Computed values

orthorhombic Co1 Nb1 P1 (space group #62), (210) face, P termination above Nb / r2SCAN / work function: 4.36 eV